Computed values

Calculations on a Cl–N defect pair (Cl_O–N_O) in monoclinic ZrO2 [P21/c] (charge -1, spin 1/2, on the O site with 4 Zr at a mean 2.21 Å and the O site with 3 Zr at a mean 2.09 Å, about C1 symmetry, nucleus: Zr with 7 O at 2.06 to 2.28 Å, 3.11 Å from the atom with the most spin) with hybrid DFT (HSE06) (remark: hardly checked against measurements for such a metal; much of the isotropic part may be the PAW potential's error; the isotropic part is numerically unsure by about 3 MHz; the orbital term is left out, and may be large; the isotropic part lacks core polarization) yield a zirconium-91 principal hyperfine coupling (smallest in magnitude) of 18.5 MHz, a ⁹¹Zr hyperfine interaction tensor eigenvalue of second-largest magnitude of 35.3 MHz and a zirconium-91 principal hyperfine coupling (largest in magnitude) of 42.6 MHz.